Compound	System	Theory	Remark	Conduction band minimum below the vacuum level [eV]
GeWTe3	sheet, on the lattice of GeCrTe3	HSEsol	doubtful: the step to a band edge, which was taken from another method's bands, may not hold here	4.36
GaS (gallium(II) sulfide)	two-dimensional (2D) nanosheet	PW91	-	3.77